DFT results

## amorphous form of InGaZnO4, O atom (bonded to 2 In and 2 Zn; 2.69 Å from the defect) at an O vacancy holding one H (charge -1; as H on metal; the missing O was bonded to 1 In and 2 Ga; nearest metals Ga at 1.5 Å, Zn at 1.6 Å, Zn at 2.3 Å, Ga at 2.5 Å and Ga at 3.0 Å)
LAK on r2SCAN geometries results
remark: such values missed their lab check; a learned potential made the glass; metals trap two of the electrons, and in HSE06 such forms are almost never as stable as charge +1
C_Q(¹⁷O): 2.32 MHz